Computed values

shorted capacitor with a tetragonal BaTiO3 (001) ferroelectric layer (P4mm) on SrRuO3(001) with SrO termination and under Ir(001), 17 cation planes ending in TiO2, cubic perovskite SrRuO3 and fcc Ir electrodes coherently matched to the film, abrupt single-domain model, P pointing from the top interface toward the bottom / r2SCAN+rVV10 (remark: not checked against measurements; sensitive to spin; a band edge is near the Fermi level in r2SCAN+rVV10, so carriers may spill into the film) / electric displacement field at the center of the film 31.1 μC cm⁻²
shorted capacitor with a tetragonal PbTiO3 (001) ferroelectric layer (P4mm) on SrRuO3(001) with SrO termination and under Ag(001), 17 cation planes ending in TiO2, cubic perovskite SrRuO3 and fcc Ag electrodes coherently matched to the film, abrupt single-domain model, P pointing from the top interface toward the bottom / r2SCAN+rVV10 (remark: not checked against measurements; the top electrode is strained by up to 5.0%; sensitive to the k-mesh; carriers spilled into the film in r2SCAN+rVV10, so barriers and fields reflect a pinned band edge, not the interface) / electric displacement field at the center of the film 65.8 μC cm⁻²